- pristine TiN(100) against an amorphous SiO₂ surface carrying 4.1 OH groups per nm², initial uptake of Mo(C6H6)2 after the inhibitor bis(dimethylamino)dimethylsilane (100 Pa; a full layer wherever it stays), precursor partial pressure 10 Pa: transition-state theory on rev-vdW-DF2//r2SCAN+rVV10 (no better than guessing on published processes) (remark: this method missed its lab check on sticking probabilities; first steps on ideal surfaces, not a film's selectivity; one patch of a glass that a learned potential made; the slab has a lower form; this approach missed its lab check on selectivity; uptake on SiO2 is rough; uptake on TiN(100) is rough) lg of the uptake rate on TiN(100) relative to that on SiO₂, at 150 °C 15.3, lg of the uptake rate on TiN(100) relative to that on SiO₂, at 250 °C 11.8